Calculated properties

With GGA-PBE, we obtain for the (110) surface of Ca3BN3 (P4/mmm) (7.5 Å film) an E_vac − E_CBM of 1.41 eV.

With PW91, we obtain for a (11-20)-oriented surface of alpha-GeTe (6.3 Å thin film) an E_vac − E_CBM of 4.37 eV. In experiments on GeTe (R3m), the electron affinity is 4.2 eV (2e+20 carriers per cm³, from Al-Al2O3-GeTe junction, tunnelling).

With rev-vdW-DF2, we obtain for a freestanding sheet of rhombohedral WS2 (3-layer) (remark: doubtful) an E_vac − E_CBM of 4.24 eV.

With DFT-LDA, we obtain for a (010)-oriented surface of orthorhombic P2Te3 (Pnma) (5.8 Å thin film) an E_vac − E_CBM of 4.65 eV.

Calculations on a freestanding sheet of rhombohedral Sb2Te3 (R-3m) (3-layer) with HSE yield an E_vac − E_CBM of 4.32 eV.

With HSE06@PBE, we obtain for a (110)-oriented surface of tetragonal MgSnP2 (I-42d) (4.2 Å thin film) an E_vac − E_CBM of 3.91 eV.

Calculations on a sheet of CdPSe3 (R-3) (1 layer) with DFT-LDA yield an E_vac − E_CBM of 4.36 eV.

With HSE06@PBE, we obtain for a (010)-oriented surface of baddeleyite-type NbNO (5.0 Å thin film) an E_vac − E_CBM of 1.91 eV.

With revPBE+D3(BJ), we obtain for a freestanding sheet of β-PbO (1 monolayer) an E_vac − E_CBM of 2.00 eV.

Calculations on a (001)-oriented surface of rutile-type MgF2 (7.7 Å thin film) with GGA-PBE yield an E_vac − E_CBM of 1.90 eV.

Calculations on a slab cut parallel to the (0001) plane of Li3Bi (thickness ~8 Å, Na replacing the outermost Li atoms) with HSE03 yield an E_vac − E_CBM of 1.77 eV.

Calculations on a (001)-oriented surface of monoclinic AlPO4 (P21) (9.0 Å thin film) with HSE06@PBE yield an E_vac − E_CBM of 3.63 eV.

With PBE+D3, we obtain for a (100)-oriented surface of orthorhombic ordered HgS0.2Te0.8 (Imm2) (4.5 Å thin film) an E_vac − E_CBM of 3.42 eV.

With rev-vdW-DF2, we obtain for a sheet of 2H-SnS2 (P-3m1) (4 layers) an E_vac − E_CBM of 5.49 eV. Experiment gives SnS2 (P-3m1) an electron affinity of 4.2 eV.

With GGA-PBEsol, we obtain for a (100)-oriented surface of orthorhombic Cd2HgF6 (Immm) (3.8 Å thin film) an E_vac − E_CBM of 5.36 eV.

With RPBE, we obtain for a (110)-oriented surface of AlAs (22.3 Å thin film) an E_vac − E_CBM of 4.07 eV. As measured, AlAs (F-43m) has an electron affinity of 3.5 eV (300 K).

Calculations on a (110)-oriented surface of zincblende ScN (F-43m) (10.3 Å thin film) with GGA-PBE yield an E_vac − E_CBM of 2.08 eV.

Calculations on a sheet of InGa2Al3Te6 with optB86b-vdW (remark: doubtful) yield an E_vac − E_CBM of 3.53 eV.

Calculations on a freestanding sheet of δ-GaSe (2-layer) with DFT-LDA yield an E_vac − E_CBM of 4.28 eV. Measurements on GaSe (phase not stated) find an electron affinity of 3.35 eV.

With GGA-PBE, we obtain for the (010) surface of Ga5P4As (Cm) (3.9 Å film) an E_vac − E_CBM of 3.67 eV.

With GGA-PBEsol, we obtain for a (110)-oriented surface of tetragonal ordered InP0.5As0.5 (I-42d) (4.3 Å thin film) an E_vac − E_CBM of 3.56 eV.

With GGA-PBE, we obtain for a freestanding sheet of trigonal WSSe (P3m1) (2-layer) (remark: doubtful) an E_vac − E_CBM of 4.68 eV.

Calculations on a (010)-oriented surface of monoclinic ordered In0.5Ga0.25Al0.25As (Cm) (4.2 Å thin film) with LAK yield an E_vac − E_CBM of 3.42 eV.

Calculations on a (10-10)-oriented surface of 2H-GaP (10.0 Å thin film) with GGA-PBE yield an E_vac − E_CBM of 3.79 eV. In experiments on GaP (F-43m), the electron affinity is 4 eV (300 K).